At the HSE06 hybrid DFT level, Al at the Hf position paired with Lu at the Hf position in m-hafnium(IV) oxide (charge -1, spin 1/2, about C1 symmetry, nucleus: Hf with 7 O at 2.07 to 2.21 Å, 3.17 Å from the atom with the most spin) (remark: this charge is never the stable one; the isotropic part lacks core polarization) shows a smallest-magnitude principal value of the ¹⁷⁷Hf hyperfine tensor of -7.71 MHz, a ¹⁷⁷Hf HFC principal value Aii (second largest in magnitude) of -8.00 MHz and a ¹⁷⁷Hf A-tensor eigenvalue of largest magnitude of -8.92 MHz.